Simulation summary

GaAlIn2TeSe3 (space group Cm, #8) by DFT-PBEsol → enthalpy of formation -0.46 eV/atom
BiMg2PO6 (space group Cmcm, #63) by r2SCAN+D3(BJ) (remark: doubtful: it includes the strain energy of another functional's geometry) → enthalpy of formation -2.53 eV/atom